Computed values

disilicon dinitride oxide (Cmc2₁, No. 36), (1 1 0)-oriented surface, 4.7 Å film / PBEsol / ionization potential 6.8 eV
palladium, (1 1 1)-oriented surface, 20.1 Å film / RPBE / electronic density of states near the Fermi level (within about 0.2 eV) 2.150 states/eV per atom
Ni₃O₄Zn (Pm3̄m, No. 221) / HSE06 (remark: not the ground state) / magnetic moment 0.8 μ_B/atom
hcp Cu (P63/mmc), (0001) surface, 10.6 Å film / PBE+D3(BJ) / electronic density of states near the Fermi level (within about 0.2 eV) 0.344 states/eV per atom
strontium hafnate (Pnma, No. 62), (0 0 1)-oriented surface, 11.5 Å film / SevenNet-l3i5 (machine-learned potential) / surface formation energy 1.2 J m-2
BaO₄SrZr (Cmcm, No. 63) / PBEsol / atomic volume 16 Å^3/atom
AsGa₂InSb₂ (P3m1, No. 156) / PET-OMat-S (machine-learned potential) / atomic volume 30 Å^3/atom
N₂OTi₂ (Cc, No. 9), (0 1 0)-oriented surface, 10.2 Å film / r2SCAN / calculated VBM–CBM gap 1.9 eV
Li₄O₄W (I4/m, No. 87), (1 0 1)-oriented surface, 11.7 Å film / PBE / surface formation energy 0.2 J m-2
AlInO₃ (P6₃/mmc, No. 194), (101̄0)-oriented surface, 8.5 Å film / PBE0@PBE / electron affinity 3.6 eV
AlN₂Sc (Pmmm, No. 47), neutral Sc vacancy, under +1.6% of biaxial strain in the (100) plane ({110} on the underlying cubic axes), 64-atom cell / PBEsol / mean radial displacement of the defect's first coordination shell (positive outward) 0.051 Å / maximum displacement of a host atom from its unrelaxed position 0.465 Å
GeN₈Si₃Sn₂ (Pm, No. 6) / HSE06@PBE / calculated VBM–CBM gap 3.4 eV